Computed values

r²SCAN gives the Ir-Zn compound IrZn₆ (Fm3̄m) an electronic DOS in a window of about ±0.2 eV centered on the Fermi energy of 0.294 states/eV per atom. HSE06+D3 predicts that bismuth trifluoride (Cmcm) has a computed lowest direct band-gap energy E_dir of 6.393 eV. PET-OMat-S (machine-learned potential) predicts that BaAuCuGe₂ (barium gold copper germanide) (I4̄m2) has a cell volume per atom of 22 Å³/atom. PBEsol+DMFT predicts that the Rh-Al compound RhAl₃ (Cmcm) has a computed band gap of 0.0 eV.